Simulation summary

## In4Ga3Te6Se (space group P-1), neutral In interstitial, 28-atom cell, from the pure elements
PET-OMat-S (machine-learned potential) results
energy of formation: 0.49 eV

## MgY3Pd2CuAl2 (space group Amm2), neutral Y vacancy (site 2 of 2), 36-atom cell, from the pure elements
DFT-HSE06 results
remark: doubtful: it includes the strain energy of another functional's geometry
energy of formation: 3.19 eV

## Pd2CuSn (space group P4/mmm), neutral Sn vacancy, 32-atom cell, from the pure elements
optB88-vdW results
remark: doubtful: it includes the strain energy of another functional's geometry
energy of formation: 1.16 eV

## Sn₂Ge₃Se₄Te (space group Cm, #8), neutral vacancy on the Sn sublattice (next to 5 Se and 1 Te), 30-atom cell, from the pure elements
PET-OMat-S (machine-learned potential) results
energy of formation: 0.73 eV

## Sr5Tl3 (space group Fmmm), neutral Tl vacancy (site 1 of 3), 32-atom cell, Tl-rich
AM05 results
remark: doubtful: it includes the strain energy of another functional's geometry
energy of formation: 1.81 eV

## Cd₃Hg₂Se₂Te₃ (space group Cm, #8), neutral vacancy on the Se sublattice (next to 1 Cd and 3 Hg), 30-atom cell, from the pure elements
DFT-HSE06 results
remark: doubtful: it includes the strain energy of another functional's geometry
energy of formation: 1.70 eV

## Sn₂Ge₇C₃ (space group Cm, #8), neutral vacancy on the Ge sublattice (site 1 of 7), 48-atom cell, from the pure elements
r²SCAN+SOC results
remark: doubtful: it includes the strain energy of another functional's geometry
energy of formation: 1.99 eV

## NbMo₂Pt (space group P4₂/mmc, #131), neutral vacancy on the Nb sublattice, 32-atom cell, from the pure elements
DFT-HSE06 results
remark: doubtful: it includes the strain energy of another functional's geometry
energy of formation: 2.38 eV

## ordered BaSe₀.₅Te₀.₅ (space group P4/mmm, #123), neutral vacancy on the Ba sublattice (next to 4 Se and 2 Te), 32-atom cell, from the pure elements
DFT-PBEsol results
energy of formation: 6.52 eV

## SrMg₂WN₄ (space group Pmn2₁, #31), neutral interstitial Mg, 32-atom cell, from the pure elements
r²SCAN+D3(BJ) results
energy of formation: 4.47 eV

## Ag₂CuSnSe₄ (space group I-4, #82), neutral Cu-on-Sn antisite defect, 32-atom cell, from the pure elements
DFT-r2SCAN results
energy of formation: 1.78 eV

## Mg₃Ga₂Si₃N₈ (space group P-4, #81), neutral Mg-on-Ga antisite defect (site 2 of 2), 32-atom cell, from the pure elements
r²SCAN+D3(BJ)-ATM results
remark: doubtful: it includes the strain energy of another functional's geometry
energy of formation: 0.52 eV

## TiV5Sb2 (space group P-4m2), neutral Sb-on-Ti antisite, 32-atom cell, from the pure elements
DFT-HSE06 results
remark: doubtful: it includes the strain energy of another functional's geometry
energy of formation: 2.68 eV

## In₂Ga₅Sb₇ (space group P1, #1), neutral Ga-on-In antisite defect (site 1 of 2), 28-atom cell, from the pure elements
BEEF-vdW results
remark: doubtful: it includes the strain energy of another functional's geometry
energy of formation: -0.36 eV

## HfSn3S4Se4 (space group P3m1), neutral Sn vacancy (site 2 of 3), 36-atom cell, from the pure elements
r²SCAN+D3(BJ) results
energy of formation: 3.05 eV

## ordered Ga₀.₅Al₀.₅N (space group P4/nmm, #129), neutral H in an interstitial position, 32-atom cell, from the pure elements
DFT-HSE06 results
energy of formation: 3.71 eV